Calculated properties

## clean amorphous InGaZnO4, adsorbed InCp (with a ligand detached from its metal), coverage 0.86 per nm²
r2SCAN on r2SCAN+rVV10 geometries results
remark: one small patch, and a learned potential made the glass; partly dissociated, with a bond stretched by over 18%
vacuum-level shift upon adsorption (vs. the adsorbate-free surface): -0.63 eV

## the intermediate in the aqueous cleavage of the Si-O bond of Si(OH)3-OTi(OH)3 (a cluster model of a silicate of Ti) by water (helped by H3PO4), 3 further explicit waters, etchant at 1 mol/L, associative path; at this point: adduct
ωB97M-V/SMD//B3LYP-D4 results
Si-O Wiberg bond order (bond to the leaving group): 0.53
q_IAO(central Si): 1.86 e
IAO partial charge of the leaving oxygen atom: -0.77 e

## fluorinated bixbyite In2O3(111), with 3.4 F per nm², reaction In* + NMe3(g) → In(NMe3)* at a top In atom (originally bonded to 3 O and 3 F), 1.78 nm² cell
HSE06-D3(BJ)//r2SCAN+rVV10 results
remark: not checked against measurements; a state may be metastable
energy change on ligand uptake: -0.72 eV

## amorphous In-Zn oxide (In:Zn = 2:1), O atom (bonded to 3 In and 1 Zn at 2.07 to 2.14 Å), defect-free, quenched sample 6
DFT (r2SCAN) results
remark: such values missed their lab check; a learned potential made the glass
NQCC C_Q for ¹⁷O: 3.24 MHz
electric field gradient asymmetry parameter: 0.83

## Si(001)-(2×1):H surface (termination intact outside the sites involved), band of the symmetric Ge-H stretch of GeH2 bonded to two Ge (one mode per cell) at the reacting site after the step Ge2H6(g) → Ge2H5* + H* (at the two atoms of one dimer (bare Si and bare Ge)), 2.4 nm² cell
DFT (PBEsol) results
remark: the product may have lower forms
ν̃_harm: 2044 cm⁻¹

## amorphous indium gallium oxide with an atomic In:Ga ratio of 1:1, Ga atom (bonded to 4 O; 1.75 Å from the defect) at an O vacancy (charge +2; the missing O was bonded to 1 In and 2 Ga; nearest metals Ga at 1.7 Å, Ga at 1.8 Å, In at 2.1 Å, Ga at 2.9 Å and Ga at 3.2 Å)
HSE06 on r2SCAN geometries results
remark: such values missed their lab check; a learned potential made the glass; includes a lasting rearrangement of the glass
C_Q(⁷¹Ga): 17.8 MHz

## interstitial H in the subsurface of Si-terminated TaSi2(10-12), the most weakly bound atom of an adsorbed layer of 9.8 H atoms/nm² (10 per cell), with the others left on the surface, most stable site up to 2.15 Å deep
rev-vdW-DF2 results
remark: metastable, as a structure with another adatom moved lies lower
largest atomic displacement in the host lattice caused by all the cell's hydrogen atoms together: 0.28 Å
energy needed to deform the host lattice to accommodate all H atoms in the cell: 1.21 eV

## In replacing Hf near the interface of an amorphous HfO2 layer on amorphous InGaZnO4, 0.4 Å into the amorphous HfO2 from interface 1, at a site bonded to 6 O, Fermi level at the VBM of amorphous InGaZnO4, against tetragonal In and hcp Hf
DFT (r2SCAN) results
remark: one site in one model; not converged with the cell's size; not checked against measurements
formation energy of the 0 charge state: 7.36 eV
formation energy of the -1 charge state: 7.92 eV

## amorphous indium gallium zinc oxide with an atomic ratio of In:Ga:Zn = 1:4:1, O atom (neighbours Ga at 1.86 Å (which has 5 O), Ga at 1.89 Å (5 O), In at 2.11 Å (5 O)), defect-free, quenched sample 7
r2SCAN ΔSCF results
remark: not checked against measurements; a learned potential made the glass
E_B(O 1s) − ⟨E_B(O 1s, defect-free film)⟩: -0.27 eV

## reaction IrCp(CO)2* → Ir(cyclo[CCHCHCHCH])(CO)2* + H* on Ir(111) precovered with 5.0 O per nm², 1.61 nm² cell
harmonic transition-state theory on r2SCAN+rVV10//rev-vdW-DF2 results
remark: the same calculation in rev-vdW-DF2 missed its lab check on clean surfaces' barriers; may be too fast, as any rise to the separated fragments isn't counted
log₁₀ of the reaction probability per gas-surface collision at 300 °C, without blocking by the layer: 0.0

## the reaction SiH2* → SiH* + H* on Co/Si-terminated CoSi2(110)
harmonic transition-state theory on rev-vdW-DF2 results
remark: this method missed its lab check on barriers; the saddle has no imaginary mode on a rigid slab
decadic logarithm of the forward rate coefficient in s⁻¹ at 200 °C: 12.9
decadic logarithm of the forward rate coefficient in s⁻¹ at 300 °C: 12.9
decadic logarithm of the forward rate coefficient in s⁻¹ at 400 °C: 12.9
300 °C reverse rate constant per site at unit coverages, log10(k/s⁻¹): 9.7

## amorphous indium gallium zinc oxide with an atomic ratio of In:Ga:Zn = 4:1:1, O atom (neighbours In at 2.08 Å (which has 4 O), In at 2.11 Å (6 O), Zn at 2.11 Å (4 O), In at 2.25 Å (6 O); 2.93 Å from the defect) at an O vacancy with one H 4.0 Å away (charge 0; as H on metal; the missing O was bonded to 3 In and 1 Ga; the metals nearest to the vacant site are In at 1.8 Å, In at 1.9 Å, In at 2.5 Å, In at 3.3 Å and In at 3.4 Å)
HSE06 on r2SCAN geometries results
remark: not checked against measurements; a learned potential made the glass; it may ionize in a larger cell; this form is never the stable one in HSE06
Fermi contact coupling A_iso of ¹⁷O: -68.0 MHz
smallest-magnitude principal component of the oxygen-17 hyperfine interaction: -52.0 MHz
intermediate-magnitude principal value of the ¹⁷O hyperfine tensor: -52.0 MHz
principal ¹⁷O HFCC (largest in magnitude): -100 MHz

## HfO2(001) (monoclinic, aminated, 3.8 bridging NH2 + 3.8 bridging OH per nm²), C atom (bonded to H and 2 C; one of 3 alike) of intact adsorbed pyridine, coverage 0.95 per nm²
r2SCAN ΔSCF on r2SCAN+rVV10 geometries results
remark: not checked against measurements; the surface is metastable, as it has a lower form; less sure, as electrons probably drifted into a level that the hole pulls down
shift in C 1s binding energy relative to C with H and 2 C neighbours in gas-phase pyridine, averaged over 3 such atoms: -0.50 eV
final-state (screening) part of the C 1s shift (relative to C bonded to H and 2 C in gaseous pyridine, a mean over 3 such atoms): -1.13 eV

## hexagonal boron nitride, Mg_B–Mg_B complex, at the measured lattice, charge -1, spin 1/2, about C1 symmetry, nucleus: Mg with 4 N at 1.92 to 2.27 Å, part of the defect, 1.92 Å from the atom with the most spin
DD-PBE0 on HSE06 geometries results
remark: this charge is never the stable one; the isotropic part lacks core polarization
isotropic hyperfine constant a(²⁵Mg): 1.71 MHz
b(²⁵Mg) = (A∥ − a)/2: -1.62 MHz

## tetragonal Nb4N3 (I4/mmm, no. 139), Ni diffusing by the vacancy mechanism, on Nb's site, paired with a vacancy of Nb
optB86b-vdW on r2SCAN geometries results
remark: not checked against measurements
solute–vacancy binding energy (positive = attractive): 0.43 eV

## β-Si3N4(0001) (NH2: 6.0 nm⁻², NH: 6.0 nm⁻²), band of the symmetric N-H stretch of weakly hydrogen-bonded NH2 bonded to Si (7 modes per cell) at the reacting site before the step N-H* + HfI4 → N-HfI3* + HI, 1.5 nm² cell
r2SCAN+rVV10 results
remark: such values missed their lab check in r2SCAN+rVV10; rough for a hydrogen-bonded group
ν_anh (Morse estimate): 3340 cm⁻¹